DFT results

At the r2SCAN+rVV10 level, the reaction B-N + NH3 → B-NH2 + H-N of one molecule with one B-N bond in amorphous sp²-bonded BN (at one 1.5 Å bond picked as typical, with the attacked B bonded to 3 N, and the leaving N to 3 B at angles of 114° and 115° to the bond, in the product) (remark: the glass is a bond-switching model; other bonds change too) shows a B–N distance for the scissile bond (attacked to departing atom) of 3.07 Å, a B···N separation of the attacked centre and the guest molecule's N of 1.47 Å, an interatomic distance between the reacting molecule's N and the migrating H of 3.32 Å and an interatomic distance between the departing N and the migrating H of 1.02 Å.

According to r2SCAN+rVV10, the reaction B-N + H2 → B-H + H-N of one molecule with one B-N bond in SiBCN (amorphous, 8 at% H, model formula Si₂₈B₂₄N₅₄C₈H₁₀) (at one 1.55 Å bond picked for a low transition state, with the attacked B bonded to 3 N, and the leaving N to 2 B and 1 Si at angles of 105° and 118° to the bond, with the molecule beside it, before it reacts) (remark: the glass is a bond-switching model) has a B–N distance for the scissile bond (attacked to departing atom) of 1.55 Å, a B–H attack distance (target atom to the attacking atom of the molecule) of 6.09 Å, a distance d(H–H) between the molecule's attacking atom and the atom being transferred of 0.75 Å and an interatomic distance between the departing N and the migrating H of 5.99 Å.